DFT results

When NiIrSi₂ (Pmc2₁) is calculated with r²SCAN, the bulk modulus B_0 is 202 GPa.
We ran r2SCAN+rVV10 on BaCaBi₃ (Pnna) and found that its V/N is 34.9 A^3/atom.